DFT results

PBEsol ΔSCF on r2SCAN+rVV10 geometries predicts that a C atom (bonded to 3 H and O; one of 3 alike) of intact adsorbed Si(nPr)(OMe)3 on hydroxylated monoclinic ZrO2(-111), with 4.5 bridging OH per nm² (coverage 0.75 per nm²) (remark: not checked against measurements; a bond of the surface opens) has a core-level C 1s binding-energy shift (relative to C bonded to 3 H and O in gaseous Si(nPr)(OMe)3, a mean over 3 such atoms) of -0.52 eV.
r2SCAN ΔSCF on r2SCAN+rVV10 geometries gives a C atom (in C2H2; bonded to H and C, and to 3 Ta of the surface; one of 2 alike) of reacted C2H4 (split into C2H2 (on Ta) and 2 × H (on Ta)) on bare (110)-oriented tantalum surface (adsorbate coverage of 0.81 per nm²) (remark: not checked against measurements; other products may be lower) a core-level C 1s binding-energy shift (relative to C bonded to 2 H and C in gaseous C2H4, after adding the adsorbate-free surface's work function) of -2.53 eV, an initial-state part of the C 1s shift (relative to C bonded to 2 H and C in gaseous C2H4, after adding the adsorbate-free surface's work function) of 1.34 eV and a final-state (screening) part of the C 1s shift (relative to C bonded to 2 H and C in gaseous C2H4, after adding the adsorbate-free surface's work function) of -3.87 eV.
PBEsol ΔSCF on r2SCAN+rVV10 geometries gives a C atom (bonded to 3 C and N; C-C 1.52 to 1.53 Å, C-N 1.53 Å) of intact adsorbed SiH2(NHtBu)2 on clean NiSi(010) (Pnma setting, b the shortest axis) (adsorbate coverage of 0.44 per nm²) (remark: not checked against measurements; the thin slab distorts; the surface is metastable, as it has a lower form) a core-level C 1s binding-energy shift (relative to C bonded to N and 3 C in gaseous SiH2(NHtBu)2, after adding the adsorbate-free surface's work function) of -0.12 eV.
r2SCAN ΔSCF on r2SCAN+rVV10 geometries predicts that a C atom (in COS; bonded to O and S, and to Si of the surface) of reacted COS (inserted into a surface Si-Si bond) on Si(100)-2×1 surface saturated with H–Si–Si–OH dimers, all oriented the same way within a row (adsorbate coverage of 0.85 per nm²) (remark: not checked against measurements; the surface is metastable, as it has a lower form; other products may be lower; less sure, as electrons probably drifted into a level that the hole pulls down) has a core-level C 1s binding-energy shift (relative to C bonded to O and S in gaseous COS) of -4.87 eV and a final-state (screening) part of the C 1s shift (relative to C bonded to O and S in gaseous COS) of -3.79 eV.
r2SCAN ΔSCF on r2SCAN+rVV10 geometries predicts that a C atom (bonded to 3 H and Al; C-Al 1.94 Å) of intact adsorbed AlMe3 on a-HfO2 (6.7 F/nm²) (adsorbate coverage of 0.84 per nm²) (remark: not checked against measurements; one small patch, and a learned potential made the glass; the surface is metastable, as it has a lower form) has a core-level C 1s binding-energy shift (relative to C bonded to 3 H and Al in gaseous AlMe3) of -1.16 eV, an initial-state part of the C 1s shift (relative to C bonded to 3 H and Al in gaseous AlMe3) of -0.03 eV and a final-state (screening) part of the C 1s shift (relative to C bonded to 3 H and Al in gaseous AlMe3) of -1.13 eV.
r2SCAN ΔSCF on r2SCAN+rVV10 geometries predicts that a C atom (bonded to 3 H and C) of intact adsorbed EtSH on bare Cu2O (111) substrate (adsorbate coverage of 0.81 per nm²) (remark: not checked against measurements; another termination may be more stable; the surface is metastable, as it has a lower form) has a core-level C 1s binding-energy shift (relative to C bonded to 3 H and C in gaseous EtSH) of -0.45 eV, an initial-state part of the C 1s shift (relative to C bonded to 3 H and C in gaseous EtSH) of 1.17 eV and a final-state (screening) part of the C 1s shift (relative to C bonded to 3 H and C in gaseous EtSH) of -1.62 eV.
RPBE ΔSCF on r2SCAN+rVV10 geometries predicts that a C atom (in C3NiO3; bonded to O and Ni, and to 3 W of the surface; one of 2 alike) of the adsorbed product of the step Ni(CO)4 → Ni(CO)3* + CO* on bare (110)-oriented tungsten surface (adsorbate coverage of 0.88 per nm²) (remark: not checked against measurements; the product may have lower forms) has a core-level C 1s binding-energy shift (relative to C bonded to O and Ni in gaseous Ni(CO)4, after adding the adsorbate-free surface's work function) of -4.34 eV.
r2SCAN ΔSCF on r2SCAN+rVV10 geometries gives a C atom (bonded to 2 H, N and C; C-N 1.46 Å, C-C 1.53 Å; one of 2 alike) of intact adsorbed Hf(NEt2)4 on bare (110)-oriented molybdenum surface (adsorbate coverage of 0.65 per nm²) (remark: not checked against measurements; the hole is probably overscreened in this small cell; a charge-transfer final state, so the main line may lie higher) a core-level C 1s binding-energy shift (relative to C bonded to 2 H, N and C in gaseous Hf(NEt2)4, a mean over 8 such atoms, after adding the adsorbate-free surface's work function) of 0.13 eV and a final-state (screening) part of the C 1s shift (relative to C bonded to 2 H, N and C in gaseous Hf(NEt2)4, a mean over 8 such atoms, after adding the adsorbate-free surface's work function) of -1.27 eV.
r2SCAN ΔSCF on r2SCAN+rVV10 geometries predicts that a C atom (bonded to 2 H and 2 C) of intact adsorbed EtCOOH on OH-terminated anatase TiO2(001) (4.7 terminal OH nm⁻²) (adsorbate coverage of 0.78 per nm²) (remark: not checked against measurements; the real surface's full reconstruction is left out) has a core-level C 1s binding-energy shift (relative to C bonded to 2 H and 2 C in gaseous EtCOOH) of -0.51 eV, an initial-state part of the C 1s shift (relative to C bonded to 2 H and 2 C in gaseous EtCOOH) of 0.74 eV and a final-state (screening) part of the C 1s shift (relative to C bonded to 2 H and 2 C in gaseous EtCOOH) of -1.25 eV.
PBEsol ΔSCF on r2SCAN+rVV10 geometries gives a C atom (bonded to H and 2 C, and to Ru of the surface; one of 3 alike) of intact adsorbed CoCp2 on bare RuAl (110) substrate (adsorbate coverage of 1.00 per nm²) (remark: not checked against measurements; partly dissociated, with a bond stretched by over 18%; may be in another magnetic state; at best metastable, as a reacted form is lower) a core-level C 1s binding-energy shift (relative to C bonded to 4 H in gaseous CH4, after adding the adsorbate-free surface's work function) of -1.97 eV.
r2SCAN ΔSCF on HSE06 geometries gives a C atom (bonded to 1 C at 1.65 Å and 3 Si at 1.88 to 1.95 Å; 1.2 Å from the defect's centre; 1.3 Å into the 4H-SiC from the interface at the Si face (0001) of 4H-SiC) at a regular C-C bond with added 2 H (charge +2; 0.1 Å into the 4H-SiC from the interface at the Si face (0001) of 4H-SiC) in a stack of SiO2/4H-SiC stack with (0001) and (000-1) interfaces (model 4) (remark: atoms' shifts narrowly missed their lab check; one small model of the interface; a bond of the stack has broken; the named bond stays whole, and another breaks) a core-level C 1s binding-energy shift (relative to the same atom without the defect) of 1.09 eV.
r2SCAN ΔSCF on r2SCAN+rVV10 geometries gives a C atom (in C2H6N; bonded to 3 H and N; one of 2 alike) of the adsorbed product of the step Ti(NMe2)4 → Ti(NMe2)3* + NMe2* on bare (0001)-oriented ruthenium surface (adsorbate coverage of 0.99 per nm²) (remark: not checked against measurements; the product may have lower forms) a core-level C 1s binding-energy shift (relative to C bonded to 3 H and N in gaseous Ti(NMe2)4, a mean over 8 such atoms, after adding the adsorbate-free surface's work function) of -0.53 eV, an initial-state part of the C 1s shift (relative to C bonded to 3 H and N in gaseous Ti(NMe2)4, a mean over 8 such atoms, after adding the adsorbate-free surface's work function) of 1.90 eV and a final-state (screening) part of the C 1s shift (relative to C bonded to 3 H and N in gaseous Ti(NMe2)4, a mean over 8 such atoms, after adding the adsorbate-free surface's work function) of -2.43 eV.